Simulation summary

## CoMgO2 (space group #156)
DFT-r2SCAN results
remark: not the ground state
maximum site-projected spin moment: 2.644 μB

## InGaY2N4 (space group #119)
DFT-PBEsol results
electron effective mass m*: 0.21 m₀